Crystal	Space group	System	Method	Remark	Result
YGa4AlN6	P3m1	C substituting for N (site 6 of 6), 16.7% C	r²SCAN	doubtful	total magnetic moment per cell 0.360 Bohr magnetons; maximum local spin moment 0.088 Bohr magnetons
Cu4Al3	R-3m	-	PET-OMat-S (machine-learned potential)	-	atomic volume 14 Å3/atom